Calculated properties

Ga8Se5TeS2, two-dimensional structure; r2SCAN; hole mass (harmonic mean over directions) 0.276 m_e; energy of mixing from Ga8Se5S3 and Ga8Se5Te3 as such sheets 4.788 meV/atom
tetragonal cesium lead iodide dibromide (CsPbIBr2) in P4/mmm; PBE; hole mass (harmonic mean over directions) 0.171 m_e